{"compound": "Ag2KSbTe4", "space_group": "I-42m", "method": "DFT (PBEsol)", "theoretical band gap E_g [eV]": 0.2}